Computed values

At the DFT-r2SCAN level, a (100)-oriented surface of titanium monoarsenide (TiAs) (space group No. 225) shows a workfunction of 4.06 eV. According to DFT-r2SCAN, the (112) surface of ZrMo2Al4 (space group I4/mmm) has a workfunction of 4.37 eV. At the DFT-r2SCAN level, the (10-12) surface of Zr4GeC3 (space group P63/mmc) shows a workfunction of 3.39 eV. At the DFT-r2SCAN level, the (112) surface of YCu2Si2 (space group P4/nmm) shows a workfunction of 4.17 eV. At the DFT-r2SCAN level, a (201)-oriented C3Hf2Mo2 surface (space group No. 12) shows a workfunction of 3.89 eV. According to DFT-r2SCAN, a (001)-oriented BiPd5Se2 surface (space group No. 139) has a workfunction of 4.89 eV. According to DFT-r2SCAN, a (11-24)-oriented hexagonal dinickel silicide surface (nonmagnetic calculation) has a workfunction of 4.93 eV. In experiments on Ni2Si (Pnma), the work function is 4.94 eV. According to DFT-r2SCAN, a (10-11)-oriented CaLaZn10 surface (space group No. 191) has a workfunction of 3.70 eV. At the DFT-r2SCAN level, a (10-10)-oriented Hg3Li surface (space group No. 194) shows a workfunction of 3.82 eV. According to DFT-r2SCAN, the (30-31) surface of BaRh6B4 (space group P6/mmm) has a workfunction of 3.88 eV. According to DFT-r2SCAN, a (01-15)-oriented BiInTe surface (space group No. 164) has a workfunction of 3.94 eV. According to DFT-r2SCAN, the (01-15) surface of ZrTi3N4 (space group R-3m) has a workfunction of 2.67 eV. At the DFT-r2SCAN level, the (100) surface of Ag3Sb (space group Pmmn) shows a workfunction of 4.35 eV. At the DFT-r2SCAN level, a (131)-oriented HgIn4Na surface (space group No. 65) shows a workfunction of 3.71 eV. According to DFT-r2SCAN, a (21-37)-oriented CoFe6 surface (space group No. 166) has a workfunction of 4.14 eV. According to r2SCAN+rVV10, the (0001) surface of In2S (space group R-3m) has a workfunction of 3.79 eV. At the DFT-r2SCAN level, the (110) surface of Fe4Co5 (space group I4/mmm) shows a workfunction of 4.86 eV. According to DFT-r2SCAN, a (110)-oriented FeGa3Mn2 surface (space group No. 64) has a workfunction of 4.37 eV. At the DFT-r2SCAN level, the (310) surface of Ca3RhC4 (space group C2/m) shows a workfunction of 2.43 eV. At the DFT-r2SCAN level, a (112)-oriented Mn7Pt9 surface (space group No. 139) shows a workfunction of 4.36 eV. According to r2SCAN+rVV10, a (01-12)-oriented La3SSb2 surface (space group No. 164) has a workfunction of 3.17 eV. According to DFT-r2SCAN, a (30-31)-oriented CaCu3Ga2 surface (space group No. 191) has a workfunction of 3.69 eV. At the DFT-r2SCAN level, a (110)-oriented CsCl-type RhZn surface shows a workfunction of 4.84 eV. According to DFT-r2SCAN, a (11-21)-oriented B2Co3Gd surface (space group No. 191) has a workfunction of 3.76 eV.